Calculated properties

compound; symmetry; system; method; calculated E_g [eV]; experiment
VO2; I4/mmm; -0.5% biaxial strain in the (100) plane; r²SCAN; 0.00; unstrained VO2 (P21/c): optical gap 0.6 eV (threshold of d-d transitions, optical absorption)
TiHfSn2O6; Fm-3m; -; GGA-PBE; 1.79; -